Simulation summary

formula	symmetry	system	measured	method	result
tetragonal HfZrO4	P-4m2	+1.5% biaxial strain parallel to (001)	-	GGA-PBEsol	calculated smallest direct gap 3.994 eV
Ti4SeS7	-	sheet, uniaxial ε = +0.75% along the shortest lattice translation	-	GGA-PBEsol	height between the outermost atoms 3.043 Å
trigonal In3Ga5Se6S2	P3m1	-	-	r2SCAN+D3(BJ)	volume 25.6 Å³/atom
tetragonal CsPbClBr2	P4/mmm	external pressure of 1.5 GPa	CsPbClBr2 (phase not stated) at ambient pressure: band gap = 2.57 eV (polycrystal)	HSE06 hybrid DFT	calculated band gap 2.30 eV
rock salt ZnTe	-	-	ZnTe (F-43m): shear modulus = 23.5 GPa, Young's modulus = 60 GPa (polycrystal, 298 K)	DFT-LDA	density of states within about 0.2 eV of the Fermi level 0.491 states/eV per atom; mean Fermi velocity 6.853 10⁵ m/s; shear modulus (Hill average) 27.64 GPa; Young's modulus (Hill average) 73.22 GPa; elastic constant C11 122.6 GPa; elastic constant C12 42.94 GPa
Al8As7Sb	Pm	-2.4% uniaxial strain along [010]	-	TPSS	electron effective mass 0.31 m_e
γ′-Fe4C	-	-1.5% axial strain in the [111] direction	-	SevenNet-l3i5 (machine-learned potential)	energy relative to the unstrained cell 1.035 meV/atom; uniaxial stress, positive in tension -2.035 GPa
Cu4In3Sn	Pmm2	+1% uniaxial strain along [100]	-	GGA-PBE	density of states within about 0.2 eV of the Fermi level 0.339 states/eV per atom; energy relative to the unstrained cell 0.290 meV/atom; uniaxial stress, positive in tension 0.546 GPa